According to GGA-PBEsol, rutile TiO2 with 2 Al_Ti and 1 V_O per 16-f.u. cell (lowest-energy config. found, (100) film, ε_biaxial = +2%, SG P1, ideal rutile a, b, c axes) (remark: not checked against measurements; the rutile cell can't hold a distortion that may lower it; undoped rutile TiO2 comes out much too soft; includes local shifts around the defects) has a mean polar displacement of Ti along a of 0.038 Å, a mean polar displacement of Ti along b of 0.043 Å and a mean polar displacement of Ti along c of 0.077 Å.

At the r2SCAN+rVV10 level, perovskite SrTiO3 with 4 Ca for Sr in 8 formula units (one quasi-random cell, (001) film clamped to the lattice of LaNiO3, space group Pm, pseudocubic axes a ≤ b) (remark: not checked against measurements; the perovskite cell's tilts and polarity may come from its cation order; for one orientation of the dopants; omits the quantum motion that keeps real SrTiO3 non-polar; includes local shifts around the defects) shows a mean polar displacement of Ti along a of 0.000 Å, a mean polar displacement of Ti along b of 0.005 Å and a mean polar displacement of Ti along c of 0.125 Å.

According to DFT-LDA, rutile-phase TiO2 with 1 substitutional Te on the Ti sublattice per 16-formula-unit supercell (stress-free, space group Fmm2, the ideal rutile cell's axes a ≤ b) (remark: not checked against measurements; functionals disagree on how polar it is; undoped rutile TiO2 comes out much too soft; includes local shifts around the defects) has a mean polar displacement of Ti along a of 0.002 Å, a mean polar displacement of Ti along b of 0.002 Å, a mean polar displacement of Ti along c of 0.000 Å and an ionic polarization from formal charges of 0.9 μC/cm².

At the r2SCAN+rVV10 level, rutile TiO2 with 2 Al for Ti and 1 O vacancy in 16 formula units (lowest arrangement found, (101) film clamped to the lattice of IrO2, space group Cm, the ideal rutile cell's axes) (remark: not checked against measurements; the rutile cell can't hold a distortion that may lower it; functionals give different space groups; for one orientation of the dopants; undoped rutile TiO2 comes out much too soft; includes local shifts around the defects) shows a mean polar displacement of Ti along a of 0.035 Å, a mean polar displacement of Ti along b of 0.033 Å and a mean polar displacement of Ti along c of 0.000 Å.